Simulation summary

regular Si-Si bond with added H and OH near the interface of Si4O5N2 on Si(001), 0.1 Å from interface 2 on the amorphous Si4O5N2 side by HSE06 (remark: one site in one model; its depth differs with its charge) → total spin magnetisation in charge state +2 0.00 μB
GaN in the NaCl (B1) structure containing 16.7% lithium and 16.7% tantalum on the metal sites, zero stress, one Ga32Li8Ta8N48 special quasirandom structure (SQS) by r²SCAN+rVV10 → average volume per cation 19.39 Å^3
Ni3Si (Pm-3m, no. 221), rhodium diffusing by the vacancy mechanism, occupying the Ni lattice site, associated with a missing Ni atom by r²SCAN (remark: not checked against measurements) → vacancy–solute binding energy, positive for attraction 0.10 eV
amorphous In-Ga-Zn-O (In:Ga:Zn = 1:3:2), O atom (neighbours Ga at 1.80 Å (which has 5 O), Zn at 2.00 Å (5 O), In at 2.12 Å (5 O); 3.04 Å from the defect) at an O vacancy (charge +2; the missing O was bonded to 2 Ga and 1 Zn; nearest metals Ga at 1.9 Å, Zn at 2.1 Å, Ga at 2.6 Å, Ga at 3.2 Å and Zn at 3.3 Å) by HSE06 on r²SCAN geometries (remark: such values missed their lab check; a learned potential made the glass) → ¹⁷O NMR quadrupolar coupling parameter C_Q 6.29 MHz, electric-field-gradient (EFG) asymmetry η 0.66
otherwise Cl-passivated Ge(001)-2×1 surface, reaction I* + H* → HI(g) (recombinative desorption) at the two atoms of one dimer (Ge-I and Ge-H), surface supercell of 2.56 nm² by RPBE//r²SCAN+rVV10 (remark: not checked against measurements) → reaction energy with products at infinite separation 1.36 eV
sixfold-coordinated site on ScF3(100), top Sc atom (originally bonded to 6 F) carrying 2 PMe3, cell area 1.62 nm² by r²SCAN+rVV10 (remark: a state may be metastable) → atomic charge of Sc from Bader analysis 2.12 e, Q_Bader(ligands, total) 0.29 e, outward movement of the Sc atom 2.67 Å, shortest scandium–surface bond length 2.02 Å, number of bonds still linking the Sc atom to the surface 3
monoclinic ZrO2, complex of substitutional carbon on the oxygen site and substitutional titanium on the zirconium site, charge +1, spin 1/2, on the O site with 3 Zr at a mean 2.09 Å, about C1 symmetry, nucleus: Ti with 1 C at 1.97 Å and 6 O at 1.98 to 2.28 Å, part of the defect, 1.97 Å from the atom with the most spin by PBEsol on HSE06 geometries (remark: transition-metal guests' couplings missed their lab check; this charge is never the stable one; much of the isotropic part may be the PAW potential's error; the orbital term is left out, and may be large) → isotropic hyperfine parameter a for ⁴⁷Ti 4.25 MHz
an O vacancy with added N near the interface of amorphous HfO2 on amorphous SiO2, 2.7 Å into the amorphous HfO2 from interface 1 by HSE06 (remark: one site in one model; the passivant doesn't stay bonded at the defect) → total spin magnetisation in charge state +5 0.00 μB, shortest bond length of the N atom, to O, charge state +5 1.239 Å, intrinsic atomic orbital (IAO) partial charge of N in charge state +5 0.34 e
gaseous InMe2(OMe), name: methoxodimethylindium by binary-encounter-Bethe (BEB) theory on G0W0 levels//ωB97X-D3(BJ) (remark: not checked against measurements) → electron energy E_max at peak ionization cross section 77 eV
(-111) surface of monoclinic HfO2, hydroxylated with 2.3 terminal and 2.3 bridging OH per nm², reaction O-H* + BBr3 → O-BBr2* + HBr (first ligand exchange), simulation cell of area 1.31 nm² by rev-vdW-DF2//r²SCAN+rVV10 (remark: r2SCAN+rVV10 missed its lab check on barriers; a higher saddle may lie on the way; a lower path may exist; the path ends above the lowest product, and the step's own rise may be far lower; the products lie above the transition state; the saddle covers only a later part of the step) → effective activation barrier E_eff (maximum height of any state above any preceding state, desorption included) 1.53 eV
ordered Mg0.75Cd0.25Te (P-43m, no. 215), substitutional phosphorus on the tellurium site, ordered alloy by r²SCAN+rVV10 with HSE06 band edges + a polaron self-interaction correction (remark: a charge may not be stable; such peaks were too low in GaN; this method missed its lab check on levels) → photoluminescence peak energy for radiative recombination of a conduction-band electron with the defect in charge state 0 1.63 eV
antipolar orthorhombic (Pbca) HfO2 with Gd on 6.25% of the cation sites and compensating vacancies on 1.56% of the O sites, clamped to the polar phase's (111) plane at 0% biaxial strain, in its own lowest orientation, one quasi-random Hf30Gd2O63 cell by PBEsol (remark: not checked against measurements) → shortest edge length of the pseudo-cubic unit cell 5.042 Å, bpc (apc ≤ bpc ≤ cpc) 5.073 Å, longest pseudocubic lattice constant 5.227 Å
In2O3 (amorphous), O atom (neighbours In at 2.05 Å (which has 6 O), In at 2.14 Å (6 O), In at 2.24 Å (7 O), In at 2.57 Å (6 O)), undefected host, quenched structure no. 6 by r²SCAN (remark: not checked against measurements; a learned potential made the glass) → ΔEB(O 1s, initial state) with respect to the pristine-film O average -0.41 eV
pristine surface of amorphous Al2O3, F atom (bonded to W, and to Al of the surface; one of 2 alike) of intact adsorbed WF6, at a coverage of 0.90/nm² by HSE06 ΔSCF on r²SCAN+rVV10 geometries (remark: its lab check passed, but had no case like this; one small patch, and a learned potential made the glass; partly dissociated, with a bond stretched by over 18%; at best metastable, as a reacted form is lower) → BE(F 1s) relative to E_vac of the surface prior to adsorption (single-line experimental calibration) 692.30 eV
ferroelectric o-phase (Pca21) ZrO2 (001) layer between two grounded W (110) contacts, 8 cation planes thick, bcc W strained to fit the film, abrupt single-domain model, polarization counted from cubic fluorite, with 1/2 O added and 1/2 H added for each outermost cation at its top interface, polarized toward the top interface by TASK on r²SCAN+rVV10 geometries (remark: not checked against measurements) → Φn(top interface) − Φn(stoichiometric top interface) -0.65 eV
Ti2N (P4_2/mnm, no. 136), substitutional sodium on the titanium site, Δμi ≤ 0 and vacancy E_f ≥ 0 as the only bounds on the rich limits, no limits from other compounds by r²SCAN (remark: not checked against measurements) → Na impurity formation energy in the Ti-rich limit, referenced to bulk Na 3.72 eV, Na impurity formation energy in the N-rich limit, referenced to bulk Na 1.52 eV